We ran GGA-PBEsol on D022-TiGa3 [I4/mmm] (remark: without LO-TO splitting) and found that its maximum zone-center phonon frequency (no LO-TO splitting) is 276 cm^-1.